First-principles data

Within r2SCAN+rVV10, (HF)2(CO2) (Cm) is found to have a net magnetic moment of 0.00 μB/atom.